Simulation summary

Compound	System	Functional	Remark	Initial-state O 1s binding-energy shift (relative to its element's mean in the defect-free film) [eV]	Initial-state O 1s binding-energy shift (relative to the same atom without the defect) [eV]
amorphous InGaZnO4 of low density (5.53 g/cm³)	O atom (bonded to 1 In, 1 Ga and 2 Zn; 2.68 Å from the defect) at interstitial H (charge -1; as H on metal; nearest metals Zn at 1.6 Å, In at 2.0 Å, Zn at 3.2 Å, Zn at 3.3 Å and In at 3.7 Å)	r2SCAN	not checked against measurements; a learned potential made the glass; usually not the lowest form at this charge; without the cell's charged background, about 0.2 eV higher per unit of positive charge; with the core hole its sign may differ	0.17	-0.22